{"formula": "gaseous PbBr2", "case": "name: lead dibromide", "xc": "ωB97M-V//ωB97X-D3(BJ)", "change in the cation's energy on relaxing from the neutral's geometry [eV]": -0.59, "change in the anion's energy on relaxing from the neutral's geometry [eV]": -0.22}
{"formula": "gaseous Hf(O)H2", "case": "name: dihydridooxohafnium", "xc": "ωB97M-V//ωB97X-D3(BJ)", "change in the cation's energy on relaxing from the neutral's geometry (the cation is rearranged) [eV]": -3.30, "change in the anion's energy on relaxing from the neutral's geometry [eV]": -0.02}
{"formula": "gaseous HfCl3(acac)", "case": "name: (acetylacetonato)trichlorohafnium", "xc": "ωB97M-V//ωB97X-D3(BJ)", "change in the cation's energy on relaxing from the neutral's geometry [eV]": -0.53, "change in the anion's energy on relaxing from the neutral's geometry [eV]": -0.48}
{"formula": "gaseous TiMe3", "case": "name: trimethyltitanium", "xc": "ωB97M-V//ωB97X-D3(BJ)", "change in the cation's energy on relaxing from the neutral's geometry [eV]": -0.47}
{"formula": "gaseous Ir(NMe2)3", "case": "name: tris(dimethylamido)iridium", "xc": "ωB97M-V//ωB97X-D3(BJ)", "change in the cation's energy on relaxing from the neutral's geometry [eV]": -0.04}
{"formula": "gaseous Ni(CO)3(OH2)", "case": "name: aquatricarbonylnickel", "xc": "ωB97M-V//ωB97X-D3(BJ)", "change in the cation's energy on relaxing from the neutral's geometry [eV]": -0.80, "change in the anion's energy on relaxing from the neutral's geometry (the anion is in loosely held pieces) [eV]": -0.95}
{"formula": "gaseous furan", "xc": "ωB97M-V//ωB97X-D3(BJ)", "change in the cation's energy on relaxing from the neutral's geometry [eV]": -0.20}
{"formula": "gaseous CrOF2", "case": "name: difluorooxochromium", "xc": "ωB97M-V//ωB97X-D3(BJ)", "change in the cation's energy on relaxing from the neutral's geometry [eV]": -0.45, "change in the anion's energy on relaxing from the neutral's geometry [eV]": -0.50}